tantalum oxytrifluoride [Cmcm], at 600 kelvin / r2SCAN+rVV10 / lattice thermal conductivity (k$_{L}$): 3.1 W/m·K / isotopically pure κ$_{ph}$: 3.1 W/m·K / phonon thermal conductivity for a grain size of 100 nm: 3.0 W/m·K / lattice heat diffusivity: 1.0 mm²/s / heat capacity at constant volume (C$_{v}$): 3.02 MJ/(m³ K) / mode-heat-capacity-weighted average anharmonic linewidth as a percentage of frequency: 7.6
MgGa4O7 [C2/c], at 300 K / r²SCAN / lattice thermal conductivity (k$_{L}$): 6.6 W/m·K / isotopically pure κ$_{ph}$: 6.7 W/m·K / phonon thermal conductivity for a grain size of 100 nm: 4.5 W/m·K / lattice heat diffusivity: 2.7 mm²/s / heat capacity at constant volume (C$_{v}$): 2.47 MJ/(m³ K) / mode-heat-capacity-weighted average anharmonic linewidth as a percentage of frequency: 1.4
Ge2ON2 [Cmc21], at 300 K / r²SCAN / lattice thermal conductivity (k$_{L}$): 43 W/m·K / isotopically pure κ$_{ph}$: 45 W/m·K / phonon thermal conductivity for a grain size of 100 nm: 16 W/m·K / lattice heat diffusivity: 21 mm²/s / heat capacity at constant volume (C$_{v}$): 2.01 MJ/(m³ K) / mode-heat-capacity-weighted average anharmonic linewidth as a percentage of frequency: 0.63
NbS$_{2}$Br$_{2}$ [P-1], at 300 kelvin / r2SCAN+rVV10 / lattice thermal conductivity (k$_{L}$): 4.9 W/m·K / isotopically pure κ$_{ph}$: 4.9 W/m·K / phonon thermal conductivity for a grain size of 100 nm: 3.2 W/m·K / lattice heat diffusivity: 3.2 mm²/s / heat capacity at constant volume (C$_{v}$): 1.52 MJ/(m³ K) / mode-heat-capacity-weighted average anharmonic linewidth as a percentage of frequency: 1.1
calcium chlorite [Ccce], at 600 kelvin / r2SCAN+rVV10 / lattice thermal conductivity (k$_{L}$): 2.1 W/m·K / isotopically pure κ$_{ph}$: 2.1 W/m·K / phonon thermal conductivity for a grain size of 100 nm: 1.9 W/m·K / lattice heat diffusivity: 0.76 mm²/s / heat capacity at constant volume (C$_{v}$): 2.73 MJ/(m³ K) / mode-heat-capacity-weighted average anharmonic linewidth as a percentage of frequency: 5.7
Mg$_{2}$HfO$_{4}$ [Fd-3m], at 600 kelvin / r²SCAN / lattice thermal conductivity (k$_{L}$): 9.3 W/m·K / isotopically pure κ$_{ph}$: 9.3 W/m·K / phonon thermal conductivity for a grain size of 100 nm: 5.8 W/m·K / lattice heat diffusivity: 2.8 mm²/s / heat capacity at constant volume (C$_{v}$): 3.36 MJ/(m³ K) / mode-heat-capacity-weighted average anharmonic linewidth as a percentage of frequency: 3.7
BaMg$_{3}$(P$_{2}$O$_{7}$)$_{2}$ [P2$_{1}$/c], at 600 kelvin / r²SCAN / lattice thermal conductivity along the a axis: 1.9 W/m·K / κ$_{L}$ along b: 1.5 W/m·K / lattice thermal conductivity κ$_{l}$ in the c direction: 2.0 W/m·K
SrHo2S4 [Pnma], at 300 K / r²SCAN / lattice thermal conductivity (k$_{L}$): 2.5 W/m·K / isotopically pure κ$_{ph}$: 2.5 W/m·K / phonon thermal conductivity for a grain size of 100 nm: 1.7 W/m·K / lattice heat diffusivity: 1.6 mm²/s / heat capacity at constant volume (C$_{v}$): 1.59 MJ/(m³ K) / mode-heat-capacity-weighted average anharmonic linewidth as a percentage of frequency: 2.1
Ca$_{4}$GeSi [R-3m], at 300 kelvin / r²SCAN / lattice thermal conductivity (k$_{L}$): 5.2 W/m·K / isotopically pure κ$_{ph}$: 5.3 W/m·K / phonon thermal conductivity for a grain size of 100 nm: 3.7 W/m·K / lattice heat diffusivity: 4.0 mm²/s / heat capacity at constant volume (C$_{v}$): 1.28 MJ/(m³ K) / mode-heat-capacity-weighted average anharmonic linewidth as a percentage of frequency: 1.9
MgAl$_{2}$Se$_{2}$S$_{2}$ [R-3m], at 300 kelvin / r2SCAN+rVV10 / lattice thermal conductivity along the a axis: 22 W/m·K / κ$_{L}$ along b: 22 W/m·K / lattice thermal conductivity κ$_{l}$ in the c direction: 2.2 W/m·K
lithium trititanate [P2$_{1}$/m], at 300 kelvin / r²SCAN / lattice thermal conductivity (k$_{L}$): 4.7 W/m·K / isotopically pure κ$_{ph}$: 4.7 W/m·K / phonon thermal conductivity for a grain size of 100 nm: 3.5 W/m·K / lattice heat diffusivity: 1.7 mm²/s / heat capacity at constant volume (C$_{v}$): 2.80 MJ/(m³ K) / mode-heat-capacity-weighted average anharmonic linewidth as a percentage of frequency: 3.3
Ca2GaAlO5 [Ima2], at 300 K / r²SCAN / lattice thermal conductivity (k$_{L}$): 5.5 W/m·K / isotopically pure κ$_{ph}$: 5.5 W/m·K / phonon thermal conductivity for a grain size of 100 nm: 3.9 W/m·K / lattice heat diffusivity: 2.0 mm²/s / heat capacity at constant volume (C$_{v}$): 2.72 MJ/(m³ K) / mode-heat-capacity-weighted average anharmonic linewidth as a percentage of frequency: 3.0
CuZn$_{2}$AlTe$_{4}$ [I-42m], at 600 kelvin / r2SCAN+rVV10 / lattice thermal conductivity along the a axis: 5.4 W/m·K / κ$_{L}$ along b: 5.4 W/m·K / lattice thermal conductivity κ$_{l}$ in the c direction: 5.4 W/m·K
MnB4 [Pnnm], at 600 K / r²SCAN (remark: metallic, and in good metals electrons carry most of the heat; by PBEsol, their part is 20 W/(m K) at 300 K; the lattice part leaves out scattering by electrons, so may be too high) / lattice thermal conductivity along the a axis: 23 W/m·K / κ$_{L}$ along b: 32 W/m·K / lattice thermal conductivity κ$_{l}$ in the c direction: 26 W/m·K
SrCuScTe$_{2}$Se [Cmcm], at 600 kelvin / r2SCAN+rVV10 / lattice thermal conductivity along the a axis: 1.6 W/m·K / κ$_{L}$ along b: 0.88 W/m·K / lattice thermal conductivity κ$_{l}$ in the c direction: 1.1 W/m·K
Gd$_{3}$ScO$_{6}$ [Cmc2$_{1}$], at 300 kelvin / r²SCAN / lattice thermal conductivity along the a axis: 3.5 W/m·K / κ$_{L}$ along b: 3.4 W/m·K / lattice thermal conductivity κ$_{l}$ in the c direction: 5.0 W/m·K